DFT results

With PBEsol+SOC, we obtain for the InNi3 (100) surface (space group I4/mmm, tetragonal) (film thickness 3.8 Å) a specific surface energy of 1.8 J m-2. Calculations on Re replacing Sr in tetragonal perovskite HfSrO3 (on 1 of 6 sublattice sites) with PBEsol yield a unit-cell edge length a of 5.682 Å, a unit-cell edge length c of 8.252 Å and a relative change in volume per atom of -1.351 %. Calculations on Nb replacing vanadium in Co9V2Ti (space group P4/mmm, tetragonal) (on 1 of 8 sublattice sites) with r²SCAN yield a density of states within about 0.4 eV of the Fermi energy of 0.908 states/eV per atom. Calculations on NbLiO2 (space group P63/mmc, hexagonal) with r²SCAN yield a unit-cell edge length a of 2.902 Å, a unit-cell edge length c of 10.42 Å, a crystal density of 5.759 g/cm^3, a mean nearest-neighbor separation of 2.116 Å and an average bond length from O to its 6 closest atoms of 2.123 Å. In the lab, it shows a = 2.906, c = 10.447 Å (hexagonal, X-ray powder diffraction). Calculations on Al replacing Ga in GaAuCa2 (space group Fm-3m, cubic) (on 1 of 8 sublattice sites) with HSE06 yield a substitution energy of 0.6 eV. Calculations on the ZnBa (11-20) surface (space group P63/mmc, hexagonal) (film thickness 11.5 Å) with r2SCAN+SOC (remark: doubtful: it includes the strain energy of another functional's geometry) yield a specific surface energy of 0.5 J m-2. With r2SCAN+rVV10, we obtain for In substituting for Si in Y4SiAsS2 (space group P2/m) (1 in 4) a substitution energy of 1.7 eV. With r²SCAN, we obtain for As replacing Sn in stannite SnHgCu2Te4 (on 1 of 4 sublattice sites) a unit-cell edge length a of 6.254 Å, a unit-cell edge length c of 12.30 Å, a mean dopant–neighbour distance over the 4 closest atoms of 2.748 Å and a relative change in volume per atom of -0.736 %. With PBEsol, we obtain for Sr replacing W in β-WP2 (on 1 of 12 sublattice sites) a substitution energy of 3.2 eV. With PBEsol, we obtain for Ag replacing Pd in SnPdAu2 (space group I-4m2, tetragonal) (on 1 of 8 sublattice sites) (remark: doubtful) a density of states within about 0.4 eV of the Fermi energy of 0.432 states/eV per atom. Calculations on the CrHfN (100) surface (space group P4/nmm, tetragonal) (film thickness 6.2 Å) with SevenNet-0 (machine-learned potential) yield a specific surface energy of 2.1 J m-2. With PBEsol, we obtain for the RuSr3C4 (010) surface (space group C2/m, monoclinic) (film thickness 3.7 Å) a specific surface energy of 0.8 J m-2. Calculations on Ca6Sr2SiGe3 (space group Pm, monoclinic) with PBEsol yield an effective mass of electrons of 0.19 m_0. Calculations on a neutral vacancy on the Na sublattice in BiNa2Cs (space group R-3m, rhombohedral) (32 atoms per supercell) with r²SCAN yield an average nearest-neighbor outward relaxation at the defect site of -0.123 Å and a largest host-atom relaxation distance of 0.313 Å. With PBEsol+DMFT, we obtain for Ni replacing Ge in CoMnGe (space group P63/mmc, hexagonal) (on 1 of 12 sublattice sites) a max. long-lived d moment (PM state) of 2.803 μ_B and a largest instantaneous d-shell magnetic moment of 3.132 μ_B. With r²SCAN, we obtain for Al5Ag (space group P4/mmm, tetragonal) a density of states within about 0.4 eV of the Fermi energy of 0.349 states/eV per atom. Calculations on a neutral Al-on-Ga antisite defect (site 2 of 2) in ordered IrGa0.75Al0.25 (space group P4/mmm, tetragonal) (32 atoms per supercell) with r2SCAN+SOC yield a density of states within about 0.4 eV of the Fermi energy of 0.297 states/eV per atom. With PBEsol, we obtain for the PtFe8 (100) surface (space group I4/mmm, tetragonal) (film thickness 17.1 Å) a mean nearest-neighbor separation of 2.416 Å, a geometric slab thickness excluding atomic radii of 15.70 Å and a smallest interatomic separation of 2.356 Å. With HSE06, we obtain for Sc3MgS (space group Pm-3m, cubic) a density of states within about 0.4 eV of the Fermi energy of 0.579 states/eV per atom. With HSE06, we obtain for Zn replacing Co in Al9Co2Sr (space group P6/mmm, hexagonal) (on 1 of 4 sublattice sites) a substitution energy of 2.9 eV. With PBEsol, we obtain for the VTaN (11-20) surface (space group P3m1, trigonal) (film thickness 7.5 Å) a theoretical band gap Eg of 0.0 eV. With SG4, we obtain for a (101) film of Ca3La4 (about 11 Å thick ({771} on the underlying cubic axes)) a theoretical band gap Eg of 0.0 eV. With WC, we obtain for ZnNi6Ta (space group P4/mmm, tetragonal) a density of states within about 0.4 eV of the Fermi energy of 0.839 states/eV per atom. Calculations on the (110) surface of Y2V2O7 (space group C2/m) (16.0 Å film) with LDA yield a largest on-site spin moment of 1.552 μ_B.